DFT results

third transition state in the aqueous cleavage of the Zr-O bond of ZrF3-OSi(OH)3 (a cluster model of a silicate of Zr) by HF2⁻, 3 further explicit waters, etchant at 1 mol/L, a path on which the metal first binds the new group; at this point: H transfer / B3LYP-D4/C-PCM / Zr–O distance to the leaving group 2.239 Å / absolute value of the imaginary frequency 317 1/cm
an NbOI2-type monolayer of ZrOI2, relaxed from a polar start / r2SCAN+rVV10 (remark: not checked against measurements; it has no polar well) / Zr-O distance for Zr with 6 neighbors 1.99 Å / Zr-I distance for Zr with 6 neighbors 2.94 Å